Calculated properties

When V_O near the a-Al₂O₃/β-Ga₂O₃(2̄01) interface (at a depth of 5.0 Å in amorphous Al₂O₃ from interface 1, 3-fold coordinated by Al) is calculated with DFT-HSE06 (remark: one site in one model; a metastable level; this method missed its lab check; includes rebonding), the vertical level above valence band of β-Ga2O3 (charge 0 to +1) is 2.05 eV, the relaxation energy after the vertical transition (charge 0 to +1) is 2.01 eV and the mass-weighted displacement ΔQ between the charge states (+1/0) is 6.6 amu^½ Å.